HfV2O5 (P2_1/c, no. 14) was studied in r2SCAN+U, where its ρ_calc equals 6.80 g/cm³ and its decomposition energy ΔEd (compound minus competing phases) equals 28 meV per atom. Mn2FeZn (P4/mmm, no. 123) was studied in r2SCAN, where its ρ_calc equals 7.04 g/cm³, its decomposition energy ΔEd (compound minus competing phases) equals 90 meV per atom, its energy of cohesion equals 3.13 eV atom⁻¹ and its electronic density of states at the Fermi level N(EF) equals 0.36 per eV per atom. Within r2SCAN, SrInRhO4 (P-1, no. 2) is found to have a ρ_calc of 6.12 g/cm³, a decomposition energy ΔEd (compound minus competing phases) of 20 meV per atom and an energy of cohesion of 4.90 eV atom⁻¹. Within r2SCAN, Mo2SiO5 (I4_1md, no. 109) (spin polarization neglected) is found to have a ρ_calc of 5.04 g/cm³, an energy of cohesion of 5.76 eV atom⁻¹ and an electronic density of states at the Fermi level N(EF) of 0.261 per eV per atom. Within r2SCAN, Sr2Cu2IrO5 (Pnnm, no. 58) is found to have a ρ_calc of 6.82 g/cm³, a decomposition energy ΔEd (compound minus competing phases) of 61 meV per atom, an energy of cohesion of 4.92 eV atom⁻¹ and an electronic density of states at the Fermi level N(EF) of 0.14 per eV per atom. Na5PI2 (R-3m, no. 166) was studied in r2SCAN, where its ρ_calc equals 2.61 g/cm³, its decomposition energy ΔEd (compound minus competing phases) equals 36 meV per atom and its energy of cohesion equals 2.35 eV atom⁻¹. Within r2SCAN+rVV10, ScMn3P3 (P2_1/m, no. 11) is found to have a ρ_calc of 4.93 g/cm³, a decomposition energy ΔEd (compound minus competing phases) of 51 meV per atom, an energy of cohesion of 4.46 eV atom⁻¹ and an electronic density of states at the Fermi level N(EF) of 0.41 per eV per atom. Within r2SCAN, RhTi4N3 (P6_3/mmc, no. 194) is found to have a ρ_calc of 6.41 g/cm³, a decomposition energy ΔEd (compound minus competing phases) of 49 meV per atom, an energy of cohesion of 6.44 eV atom⁻¹ and an electronic density of states at the Fermi level N(EF) of 0.63 per eV per atom. Within r2SCAN+rVV10, FeIn2SiSe6 (C2, no. 5) is found to have a ρ_calc of 4.80 g/cm³, a decomposition energy ΔEd (compound minus competing phases) of 26 meV per atom and an energy of cohesion of 3.67 eV atom⁻¹. PmScSiO5 (P21/c) was studied in r2SCAN, where its ρ_calc equals 4.62 g/cm³ and its decomposition energy ΔEd (compound minus competing phases) equals 31 meV per atom. Within r2SCAN, Ag2ZnRuO4 (P-1, no. 2) is found to have a ρ_calc of 7.43 g/cm³, a decomposition energy ΔEd (compound minus competing phases) of 20 meV per atom and an energy of cohesion of 4.00 eV atom⁻¹. Mg2MnSnO6 (P6_3/mcm, no. 193) was studied in r2SCAN+U+rVV10, where its ρ_calc equals 4.60 g/cm³ and its decomposition energy ΔEd (compound minus competing phases) equals 210 meV per atom.